Compound & Space group & Case & Theory & Remark & Minimum O–Ge interatomic distance in charge state +2 [Å] \\
\hline
GeAsSe & Pnna & interstitial O & HSE06 & the guest may have taken a host atom's site & 1.80 \\